Calculated properties

| Crystal | Space group | System | Theory | Remark | Total (electronic + ionic) dielectric constant | experiment |
|---|---|---|---|---|---|---|
| CuAu-ordered GaAlN2 | - | - | DFT-PBE | - | 9.6 | - |
| zinc silicon nitride | R3m | - | DFT-PBE | doubtful | 11.4 | - |
| CuAu-ordered GaAlAs2 | P-4m2 | +2% uniaxial strain along [001], other dimensions held | DFT (LDA) | doubtful | 13.8 | - |
| Cd2GeSiO6 | R3 | - | DFT (r2SCAN) | - | 12.1 | - |
| chalcopyrite magnesium silicon phosphide | I-42d | -0.8% uniaxial strain along [001] | DFT-PBEsol | doubtful | 11.4 | - |
| TiSi2O6 | C2 | - | DFT-PBEsol | - | 5.6 | - |
| alpha-alumina | R-3c | -2.4% biaxial strain in the (0001) plane | DFT-PBE | - | 9.9 | unstrained Al2O3 (corundum, R-3c): static permittivity = 9.8 (substrate ceramic) |
| Mg2SSe | P3m1 | - | DFT-PBEsol | - | 7.1 | - |
| InAlN2 | I-42d | +1.2% biaxial strain in the (001) plane | DFT-PBEsol | doubtful | 11.0 | - |
| La2Cl3I3 | Amm2 | +1.5% uniaxial strain along [100] | PBE+D3(BJ) | - | 12.0 | - |
| Li2SnF6 | P-31m | +0.5% uniaxial strain along [11-20] | DFT (r2SCAN) | - | 6.6 | - |
| marcasite-type OsP2 | Pnnm | +1% uniaxial strain along [100] | DFT (r2SCAN) | doubtful | 27.7 | - |
| calcium chloride | Fm-3m | - | DFT-PBE | - | 10.9 | CaCl2 (deformed rutile, Pnnm): static permittivity = 10.5 |
| sodium molybdate | Fd-3m | +0.5% uniaxial strain along [001] | DFT-PBEsol | - | 6.5 | unstrained Na2MoO4 (Fd-3m): static permittivity = 4.1 (ceramic, microwave, 13.394 GHz) |
| SrCa2F6 | P-3m1 | -3.6% biaxial strain in the (0001) plane | DFT-PBEsol | - | 7.4 | - |
| antifluorite lithium telluride | - | at 2 GPa | DFT (r2SCAN) | - | 7.4 | - |